Simulation summary

* diffusion of Bi along the fcc Rh Σ5 (310)[001] symmetric tilt GB: DFT-PBEsol (remark: the same calculation in r2SCAN missed its lab check; may depend on the cell's width) Bi interstitial(cy) migration barrier along [001] 1.46 eV, Bi interstitial(cy) migration barrier along [1-30] 1.49 eV